{"formula": "single Zr atom on suspended single-layer GaSe with one V_Se in the top face", "xc": "HSE06+rVV10 on r²SCAN+rVV10 geometries", "remark": "the same calculation in r2SCAN+rVV10 missed its lab check", "E_TS − E_free atom for penetration through the sheet [eV]": -2.85, "E_TS for penetration vs. adatom on the pristine sheet [eV]": 1.93}
{"formula": "single Re atom on suspended single-layer 1H-MoTe2 with one V_Te in the top face", "xc": "HSE06+rVV10 on r²SCAN+rVV10 geometries", "remark": "the same calculation in r2SCAN+rVV10 missed its lab check; the top is a crossing of two electronic states", "E_TS − E_free atom for penetration through the sheet [eV]": -1.34, "E_TS for penetration vs. adatom on the pristine sheet [eV]": -0.08}
{"formula": "Nb adatom on free-standing 1L 1H-MoTe2 with one top-face Te atom exchanged for O", "xc": "r²SCAN+rVV10", "remark": "this method missed its lab check; the top is a crossing of two electronic states", "E_TS − E_free atom for penetration through the sheet [eV]": -1.31, "energy relative to bulk Nb at the transition state for passing through [eV]": 5.46, "E_TS for penetration vs. adatom on the pristine sheet [eV]": 0.86}
{"formula": "one P atom on free-standing monolayer H-phase MoS2 with the closest cross-face pair of S vacancies", "xc": "rev-vdW-DF2 on r²SCAN+rVV10 geometries", "remark": "r2SCAN+rVV10 missed the one such barrier measured; bonds of the sheet break open; partly strain, at r2SCAN+rVV10's lattice constant", "TS energy for crossing the sheet (free-atom reference) [eV]": -2.50, "energy at the transition state for passing through, with respect to adsorption on the pristine sheet [eV]": -1.56}
{"formula": "lone In atom on unsupported monolayer 1H-MoS2 with one S vacancy on the upper face, under 2% in-plane biaxial tension", "xc": "r²SCAN+rVV10", "remark": "this method missed its lab check; the top is a crossing of two electronic states", "E_TS − E_free atom for penetration through the sheet [eV]": 2.87, "energy relative to bulk In at the transition state for passing through [eV]": 5.51, "E_TS for penetration vs. adatom on the pristine sheet [eV]": 4.59}
{"formula": "lone strontium adatom on suspended monolayer graphene with a subnanometre one-ring pore (six C atoms removed) whose 6 edge atoms are each capped by one fluorine atom", "xc": "rev-vdW-DF2 on r²SCAN+rVV10 geometries", "remark": "the same calculation in r2SCAN+rVV10 missed its lab check", "E_TS − E_free atom for penetration through the sheet [eV]": -1.13, "E_TS for penetration vs. adatom on the pristine sheet [eV]": -0.20}
{"formula": "one F atom on free-standing monolayer H-phase WSe2 with the closest cross-face pair of Se vacancies", "xc": "r²SCAN+rVV10", "remark": "r2SCAN+rVV10 missed the one such barrier measured; bonds of the sheet break open", "TS energy for crossing the sheet (free-atom reference) [eV]": -1.93, "saddle-point energy for passage through the sheet, referenced to ½ F2 [eV]": -1.08, "energy at the transition state for passing through, with respect to adsorption on the pristine sheet [eV]": -0.40}